crystal; space group; case; functional; remark; result
trigonal MoTaSSe3; P3m1; neutral Ta vacancy defect (VTa), relative to the pure elements, supercell of 24 atoms; r2SCAN+rVV10; doubtful: it includes the strain energy of another functional's geometry; formation enthalpy 3.84 eV
rhombohedral silver tantalate (AgTaO3); R-3c; neutral Ag-on-Ta antisite (AgTa), 30-atom supercell; DFT-PBE; -; "calculated max. energy gap near E_F 1.572 eV; calculated energy separation between the highest filled and lowest empty states 0.105 eV"
Ga2AlAs3; I-4m2; (100) surface, 8.1 Å film; DFT (LDA); -; electron affinity (EA) 4.15 eV
monoclinic Ti2HfO6; C2; -; DFT-PBEsol; -; "a-axis lattice constant 10.27 Å; b-axis lattice constant 5.730 Å; lattice constant c 6.390 Å"